Calculated properties

| Crystal | System | Theory | Remark | Result |
|---|---|---|---|---|
| hydroxylated MgO(111), with 13.1 bridging OH per nm², after replacing 3.3 OH per nm² by Cl | reaction OH(surface) + HCl(g) → Cl(surface) + H2O(g), 0.92 nm² cell | RPBE//r2SCAN+rVV10 | not checked against measurements | average reaction energy from zero to this coverage -0.10 eV; coverage-averaged reaction energy, 1.1 nm⁻² → this coverage -0.01 eV |
| gallium arsenide (GaAs) | point defect Ru_Ga | HSE06 | spin-orbit coupling matters here, and is left out; less sure for a partly filled d or f shell | (0/+) defect level above the top of the valence band 0.59 eV; donor ionization energy (0/+) 0.77 eV |
| amorphous InGaZnO4 generated with a cooling rate of 3 K/ps | O atom (bonded to 2 In and 1 Zn; 3.73 Å from the defect) at interstitial H (charge -1; as a hydroxyl; nearest metals Ga at 2.4 Å, In at 2.5 Å, Zn at 2.6 Å, In at 2.6 Å and Ga at 3.5 Å) | r²SCAN | such values missed their lab check; a learned potential made the glass; metals trap two of the electrons, and in HSE06 such forms are almost never as stable as charge +1; includes a lasting rearrangement of the glass | oxygen-17 quadrupolar coupling C_Q 4.97 MHz; quadrupolar asymmetry parameter ηQ 0.41 |
| Ta lattice-matched in-plane to an Fe(100) substrate | - | rev-vdW-DF2 | the same calculation in r2SCAN+rVV10 missed its lab check on wetting | energy change per atom on transferring metal from its unstrained bulk to monolayer 1 (negative when it wets) 0.02 eV; incremental formation energy per atom of layer 2 vs. unstrained bulk metal 0.08 eV; incremental formation energy per atom of layer 3 vs. unstrained bulk metal 0.18 eV; Δγ = (EML/sub − E_sub − N E_bulk)/A 0.03 J/m2; binding energy per atom of the first monolayer relative to free atoms (positive = bound) 8.24 eV; overlayer-to-subsurface energy difference per atom, E_sub − E_surf, for the first ML capped by one substrate layer 0.03 eV |